{"formula": "ordered Hf₀.₂₅Zr₀.₇₅S₂", "sg": "P4̄m2, #115", "xc": "GW (G0W0 from PBE)", "calculated band gap [eV]": 1.50}
{"formula": "Hf₃S₄Se₂", "sg": "P3̄m1, #164", "xc": "LDA", "formation enthalpy [eV/atom]": -1.58}
{"formula": "Cs4BiTaCl12", "sg": "R-3m", "case": "+0.5% biaxial strain in the (0001) plane", "xc": "GGA-PBE", "remark": "doubtful", "unit-cell edge length c [Å]": 38.43}
{"formula": "Ba₂SnTiO₆", "sg": "P4/mmm, #123", "case": "starting symmetry: Pmmm", "xc": "GGA-PBE", "average volume per atom [Å^3/atom]": 13.7}
{"formula": "InGa2Al3N6", "sg": "P3m1", "case": "-3% uniaxial strain along [0001]", "xc": "PBE+D4", "calculated band gap [eV]": 1.56}
{"formula": "AlB2-type ScB2", "sg": "P6/mmm", "xc": "RPBE", "lowest Γ-point phonon frequency excluding acoustic modes (imaginary reported as negative) [1/cm]": 395.9}
{"formula": "VWO₅", "sg": "Cc, #9", "xc": "GGA-PBE", "magnetic moment per atom [μB per atom]": 0.14}
{"formula": "HgCdC2O6", "sg": "R-3", "xc": "revPBE", "directionally averaged hole effective mass (harmonic mean) [m0]": 1.786}
{"formula": "InBNSb", "sg": "P3m1, #156", "case": "ε_biax = +0.75% in the (112̄0) plane", "xc": "GGA-PBEsol", "total DOS at the Fermi energy [states/eV per atom]": 0.168, "E_strained − E_unstrained [meV per atom]": 1.232, "average of the two in-plane principal stresses (tension taken as positive) [GPa]": 1.543}
{"formula": "cubic perovskite cesium lead bromide", "case": "+3% strain applied along the [110] axis", "xc": "HSE06+D3(BJ)", "calculated band gap [eV]": 2.03}
{"formula": "Pb2Sc2Te5", "sg": "Cm", "xc": "SevenNet-l3i5 (machine-learned potential)", "polycrystalline shear modulus in the Voigt-Reuss-Hill approximation [GPa]": 14.95, "Hill-averaged Young's modulus [GPa]": 38.27, "ν_VRH": 0.280, "polycrystalline longitudinal sound velocity [km/s]": 2.795, "isotropic aggregate V_S [km/s]": 1.545, "θ_D^el [K]": 158.8}
{"formula": "Ca₄ZnO₅", "sg": "I4/m, #87", "xc": "MACE-MPA-0 (machine-learned potential)", "elastic constant C44 [GPa]": 69.18, "ν_VRH": 0.258, "polycrystalline longitudinal sound velocity [km/s]": 7.107, "isotropic aggregate V_S [km/s]": 4.058, "θ_D^el [K]": 566.6}
{"formula": "lithium tetraiodoindate (LiInI₄)", "sg": "R3̄m, #166", "xc": "PBE+D3(BJ)", "formation enthalpy [eV/atom]": -0.86}
{"formula": "ordered In₀.₇₅Ga₀.₂₅Sb₀.₂₅As₀.₇₅", "sg": "R3m, #160", "case": "ε_biax = +1% in the (0001) plane", "xc": "GGA-PBE", "lattice constant a [Å]": 4.429, "unit-cell edge length c [Å]": 42.65, "density [g/cm^3]": 5.231, "mean nearest-neighbour (NN) spacing [Å]": 2.640, "minimum first-shell coordination distance d_min of As [Å]": 2.494, "d_max from As to its first coordination shell [Å]": 2.701}
{"formula": "wurtzite aluminum antimonide", "case": "-1.5% strain applied along the [0001] axis", "xc": "GW (G0W0 from PBE)", "calculated minimum direct energy gap [eV]": 1.410, "measured": "unstrained AlSb (zincblende, F-43m): smallest direct gap = 2.3 eV (0 K, at zone centre)"}
{"formula": "TiGe", "sg": "P4/nmm", "xc": "PET-OMat-S (machine-learned potential)", "average volume per atom [Å^3/atom]": 16.6}
{"formula": "PtNiGe2", "sg": "Pmc21", "case": "+2.4% biaxial strain in the (001) plane", "xc": "PET-MAD-S 1.6 (machine-learned potential)", "average volume per atom [Å^3/atom]": 15.1}
{"formula": "manganese(III) chloride (MnCl₃)", "sg": "P3₂12, #153", "xc": "r²SCAN+rVV10", "remark": "not the ground state", "magnetic moment per atom [μB per atom]": 1.00}
{"formula": "LiScN2I2", "sg": "P21/c", "xc": "GGA-PBE", "density of electronic states g(E) within roughly 0.4 eV on either side of the Fermi level [states/eV per atom]": 0.353}
{"formula": "NiTl₄", "sg": "Im3̄m, #229", "case": "at 2 GPa", "xc": "GGA-PBEsol", "bulk modulus [GPa]": 62}
{"formula": "ordered ZrS₁.₅Se₀.₅", "case": "two-dimensional (2D) nanosheet, at the lattice parameters of Sn₂S₃Se", "xc": "r²SCAN", "directionally averaged hole effective mass (harmonic mean) [m0]": 0.251}
{"formula": "TiO2-II", "sg": "Pbcn", "case": "-0.5% biaxial strain in the (001) plane", "xc": "Buckingham (force field)", "E_strained − E_unstrained [meV per atom]": 0.641, "average of the two in-plane principal stresses (tension taken as positive) [GPa]": -2.068}
{"formula": "CuZnAs", "sg": "F4̄3m, #216", "xc": "GGA-PBEsol", "density of electronic states g(E) within roughly 0.2 eV on either side of the Fermi level [states/eV per atom]": 0.117}
{"formula": "SrBrI", "sg": "P3m1, #156", "xc": "rev-vdW-DF2", "density [g/cm^3]": 4.014, "mean nearest-neighbour (NN) spacing [Å]": 3.136, "lattice constant a [Å]": 4.645, "unit-cell edge length c [Å]": 6.519, "average distance from the Sr site to its 6 nearest neighbors [Å]": 3.173}